3C-silicon carbide, B(i) center by DD-RSH-CAM (remark: further charges may be stable) => transition level above valence band (+3/+2) 1.55 eV, transition level below conduction band (+3/+2) 0.91 eV, transition level above valence band (+2/+1) 1.77 eV, transition level below conduction band (+2/+1) 0.69 eV, transition level above valence band (+1/0) 2.41 eV, transition level below conduction band (+1/0) 0.04 eV
Bi2Ba4O (I4mm), H(i) center by r2SCAN+rVV10 with HSE06 band edges => transition level above valence band (+1/-1) 0.36 eV
hafnon (hafnium silicate), (La(Hf) + Al(Si)) complex by HSE06 (remark: the host may rearrange around Al_Si–La_Hf(+1); Al_Si–La_Hf can rearrange into a lower defect) => transition level above valence band (+1/0) 0.26 eV, transition level below conduction band (+1/0) 6.98 eV
SrLi2GeS4 (I-42m), V(Sr) center by r2SCAN with HSE06 band edges (remark: further charges may be stable) => transition level above valence band (+2/-1) 0.51 eV, transition level below conduction band (+2/-1) 2.74 eV
Sr3ZnPtO6 (R-3c), Co on Zn's site by r2SCAN with HSE06 band edges => transition level above valence band (+2/+1) 0.22 eV
B1 lead sulfide, V(S) center by HSE06 (remark: further charges may be stable) => transition level above valence band (+2/0) 0.72 eV, transition level below conduction band (+2/0) 0.08 eV
Bi2TbO4Br (P4/mmm), V(Tb) center by DD-RSH-CAM (remark: 4f levels left out) => transition level above valence band (+2/+1) 0.50 eV, transition level below conduction band (+2/+1) 2.34 eV
PtS2 (platinum disulfide) (R-3m), V(S) center by HSE06 => transition level above valence band (+1/0) 0.50 eV, transition level below conduction band (+1/0) 1.57 eV, transition level above valence band (0/-1) 1.54 eV, transition level below conduction band (0/-1) 0.54 eV, transition level above valence band (-1/-2) 1.98 eV, transition level below conduction band (-1/-2) 0.09 eV
Mg4Sb2O9 (P-3c1), Fe on Mg's site, site 4d at 1/3 2/3 0.31 by r2SCAN with HSE06 band edges => transition level above valence band (+3/+2) 0.73 eV, transition level above valence band (+2/+1) 0.95 eV
amorphous ZrO2, interstitial Co, mean over sites by HSE06 (remark: this method failed its lab check; a learned potential made the glass) => transition level above valence band (+4/+3) 0.85 eV, transition level below conduction band (+4/+3) 4.36 eV
LaSe2 (lanthanum diselenide) (P21/c), F(Se) center, 4e Wyckoff site, (x, y, z) = (0.5, 0.68, 0.38) by HSE06 => transition level above valence band (+1/-1) 0.21 eV, transition level below conduction band (+1/-1) 0.47 eV
ordered In0.75Al0.25As (P-43m), H(i) center by HSE06 => transition level above valence band (+1/-1) 0.91 eV, transition level below conduction band (+1/-1) 0.12 eV
HfCu2Te2Se (C2/m), Fe(Hf) center by HSE06 (remark: further charges may be stable) => transition level above valence band (-1/-2) 0.28 eV, transition level below conduction band (-1/-2) 0.61 eV
Al2C3N6 (R-3c), V(Al) center by HSE06 => transition level above valence band (-1/-3) 1.89 eV, transition level below conduction band (-1/-3) 2.28 eV
α-alumina, (Hf(Al) + Cl(O)) complex by HSE06 (remark: Cl_O–Hf_Al(0) is lower with its parts further apart) => transition level above valence band (+1/0) 7.03 eV, transition level below conduction band (+1/0) 1.08 eV
Sn3SrS4 (Pm), In(Sn) center, at (0.72, 0.5, 0.24) on the 1b Wyckoff position by HSE06 (remark: further charges may be stable) => transition level above valence band (+1/-1) 0.15 eV, transition level below conduction band (+1/-1) 0.93 eV
AlTlGeS3 (P21/m), Mn(Ge) center by HSE06 (remark: further charges may be stable) => transition level above valence band (0/-2) 0.84 eV, transition level below conduction band (0/-2) 0.27 eV
hexagonal antiperovskite Ba3SbN, V(Ba) center by HSE06 => transition level above valence band (+2/+1) 0.35 eV, transition level below conduction band (+2/+1) 1.08 eV
RhSbS3 (Pnma), S on Sb's site by HSE06 (remark: further charges may be stable) => transition level above valence band (+1/-1) 0.09 eV, transition level below conduction band (+1/-1) 1.15 eV
Al2CS (I-42d), Mg(Al) center by DD-RSH-CAM => transition level above valence band (+1/0) 0.59 eV, transition level below conduction band (+1/0) 2.32 eV
stannite copper cadmium germanium selenide (I-42m), Cu(Ge) center by HSE06 => transition level above valence band (0/-1) 0.19 eV, transition level below conduction band (0/-1) 0.66 eV, transition level above valence band (-1/-2) 0.70 eV, transition level below conduction band (-1/-2) 0.15 eV
Sn2BeMgAs4 (I-4), V(Mg) center by HSE06 => transition level above valence band (0/-2) 0.67 eV, transition level below conduction band (0/-2) 0.60 eV
ordered Hf0.875Zr0.125O2 (P-1), Nb(Zr) center by r2SCAN with HSE06 band edges => transition level above valence band (+1/0) 3.82 eV, transition level below conduction band (+1/0) 1.76 eV, transition level below conduction band (0/-1) 1.12 eV
AgIn3P2Te2 (P-4m2), P on Te's site by HSE06 => transition level above valence band (0/-1) 0.53 eV, transition level below conduction band (0/-1) 0.19 eV
ScY5N6 (C2/m), N(i) center by r2SCAN with HSE06 band edges (remark: further charges may be stable) => transition level above valence band (+3/+2) 0.19 eV, transition level above valence band (+2/+1) 0.22 eV
α-germanium, Ru(Ge) center by DD-RSH-CAM (remark: further charges may be stable) => transition level above valence band (0/-1) 0.55 eV, transition level below conduction band (0/-1) 0.14 eV
TlGeS2 (Pnma), Br(S) center, 4c position, (x, y, z) = (0.01, 0.25, 0.92) by HSE06 => transition level above valence band (+1/-1) 1.35 eV, transition level below conduction band (+1/-1) 0.76 eV
WO3 (tungsten trioxide) (P21/c), V(W) center by r2SCAN with HSE06 band edges => transition level above valence band (-2/-6) 2.43 eV, transition level below conduction band (-2/-6) 0.65 eV
marcasite iron disulfide (Pnnm), V(S) center by HSE06 => transition level above valence band (-1/-2) 1.81 eV, transition level below conduction band (-1/-2) 0.43 eV
rhombohedral barium titanate, Cr(i) center by r2SCAN with HSE06 band edges (remark: further charges may be stable) => transition level above valence band (+6/+5) 0.63 eV, transition level above valence band (+5/+4) 0.99 eV
petedunnite (ZnCaSi2O6), V(Zn) center by HSE06 (remark: further charges may be stable) => transition level above valence band (+2/0) 0.83 eV, transition level below conduction band (+2/0) 5.34 eV
TiGeO4 (Cmmm), Nb on Ti's site by r2SCAN with HSE06 band edges (remark: further charges may be stable) => transition level above valence band (+1/0) 2.73 eV, transition level below conduction band (+1/0) 0.16 eV